AMSET without the carriers' screening of phonons (r2SCAN's bands fitted to HSE06's, with spin-orbit coupling) run on Hg2BeTe3 (No. 36) finished: AMSET-calculated mobility at 600 K for an electron concentration of 10¹⁹ cm⁻³ = 170 cm2/V·s